When ScTe in P4/nmm is calculated with HISS, the density of states within about 0.4 eV of the Fermi energy is 0.507 states/eV per atom.
When a neutral C interstitial in Ti4CuSe8 in I-4m2 (26-atom cell) is calculated with DFT-r2SCAN, the density of states within about 0.4 eV of the Fermi energy is 0.244 states/eV per atom.
We ran DFT-HSE06 on a neutral In-on-Ge antisite (site 3 of 3) in Ba2InGa3Ge4 in P-4m2 (30-atom cell) and found that its density of states within about 0.4 eV of the Fermi energy is 0.246 states/eV per atom.
When ScSi2 in C2/c is calculated with MS-B86bl, the density of states within about 0.4 eV of the Fermi energy is 0.385 states/eV per atom.
We ran DFT-r2SCAN on a Na dopant on a Cr site in A15 Cr3Si (substitution level 1/24) (remark: doubtful) and found that its density of states within about 0.4 eV of the Fermi energy is 0.647 states/eV per atom, its DOS spin polarization near E_F is 3.88 %, its net spin magnetisation per cell is 1.078 μB and its largest on-site spin moment is 1.736 μB.
When Ru3GaAl2 in Cmmm is calculated with vdW-DF-C09, the density of states within about 0.4 eV of the Fermi energy is 0.764 states/eV per atom.
We ran DFT-PBEsol on Mo substituting for V in VNi2Ga in Fm-3m (1 in 8) and found that its density of states within about 0.4 eV of the Fermi energy is 1.028 states/eV per atom.
When Sr2IrPt3Ge4 in C222 is calculated with DFT-PBEsol, the density of states within about 0.4 eV of the Fermi energy is 0.445 states/eV per atom.